compound, space group, case, theory, remark, formation energy [eV/atom]
InGa5B2Sb8, R3m, -, r2SCAN, -, 0.05
Ni5Cd, Cmmm, -, PBEsol, -, 0.09
PbHgLa, P63mc, -, r2SCAN, -, -0.57
HgCs2Te2, C2/m, -, PBEsol, -, -0.74
V5Al2C3, R-3m, -, LDA, doubtful: it includes the strain energy of another functional's geometry, -0.59
TaAlMg2O6, R3, -, PBEsol, -, -2.96
P2S2Te, I4/mmm, -, PBEsol, -, 0.31
Pd4Mn2SiGe, Amm2, ferromagnetic order, MS-B86bl, doubtful: it includes the strain energy of another functional's geometry, -0.54